First-principles data

crystal, system, functional, remark, "log10(k∞,max/s⁻¹) at 200 °C", "log10(k∞,max/s⁻¹) at 300 °C", "log10(k∞,max/s⁻¹) at 400 °C"
gas-phase reaction Ru(PhEt)(dmbd) → Ru(dmbd) + PhEt, "PhEt: ethylbenzene, dmbd: 2,3-dimethylbutadiene", a collision-limit estimate on PBE0-D3(BJ), not checked against measurements, -12.7, -6.9, -2.8
gas-phase reaction Cu(acac) → Cu + acac, acac: acetylacetonato, a collision-limit estimate on PBE0-D3(BJ), not checked against measurements, -17.3, -11.2, -7.0
gas-phase reaction SeCl(NCO) → SeCl + NCO, -, a collision-limit estimate on PBE0-D3(BJ), not checked against measurements, -10.2, -5.5, -2.1
the gas-phase reaction [Ag(OMe)]2 → 2 Ag(OMe), -, a collision-limit estimate on PBE0-D3(BJ), not checked against measurements, 0.2, 3.3, 5.5
gas-phase reaction YCp2(nPr) → YCp2 + nPr, -, a collision-limit estimate on ωB97M-V//PBE0-D3(BJ), not checked against measurements, -11.8, -6.2, -2.2
the gas-phase reaction CBr → C + Br, -, a collision-limit estimate on PBE0-D3(BJ), not checked against measurements, -23.0, -16.3, -11.7
the gas-phase reaction RhCp(vtms)(CO) → RhCp(vtms) + CO, vtms: vinyltrimethylsilane, a collision-limit estimate on PBE0-D3(BJ), not checked against measurements, -2.3, 1.2, 3.7
gas-phase reaction Ag(hfac)(py) → Ag(hfac) + pyridine, "hfac: hexafluoroacetylacetonato, py: pyridine", a collision-limit estimate on r²SCAN-D4//PBE0-D3(BJ), not checked against measurements, 4.0, 6.6, 8.4